Lu4PdPt3Si4 in C2 by BEEF-vdW (remark: doubtful: it includes the strain energy of another functional's geometry) → mixing energy relative to LuPtSi and LuPdSi in the I41md structure -0.211 meV per atom